First-principles data

compound & space group & system & functional & cubic forces at classical thermal displacements percent of harmonic & four phonon percent of heat carrying phonons scattering & tunnelling percent of conductivity \\
\hline
monoclinic MoLaO$_{4}$ & #15 & temperature: 300 K & r2SCAN+U & 15 & 9 & 13 \\